First-principles data

Crystal, Space group, Theory, Result
CsKSnZn, "P21/m, #11", DFT-r2SCAN, "electrons per atom (filled shells, Cs 5p) 6.0; band centre from the valence band top (filled shells, Cs 5p) -10.42 eV; electrons per atom (filled shells, K 3p) 6.0; band centre from the valence band top (filled shells, K 3p) -15.51 eV; electrons per atom (filled shells, Zn 3d) 10; band centre from the valence band top (filled shells, Zn 3d) -7.37 eV"
C4F2LiN4P, "Pbcm, #57", DFT-r2SCAN, "electrons per atom (filled shells, F 2p) 5.5; band centre from the valence band top (filled shells, F 2p) -2.85 eV"
AgCl6Fr2In, "Fm-3m, #225", r2SCAN+rVV10, "electrons per atom (filled shells, Ag 4d) 9.9; band centre from the valence band top (filled shells, Ag 4d) -1.83 eV; electrons per atom (filled shells, In 5s) 0.8; band centre from the valence band top (filled shells, In 5s) -6.91 eV; electrons per atom (filled shells, In 5p) 1.4; electrons per atom (filled shells, Cl 3p) 5.6"
AgSn3Sr, "Cmcm, #63", DFT-r2SCAN, "electrons per atom (filled shells, Ag 4d) 9.8; band centre from the Fermi level (filled shells, Ag 4d) -5.42 eV; electrons per atom (filled shells, Sn 5s) 1.6; band centre from the Fermi level (filled shells, Sn 5s) -7.31 eV; electrons per atom (filled shells, Sn 5p) 2.9; band centre from the Fermi level (filled shells, Sn 5p) -3.03 eV"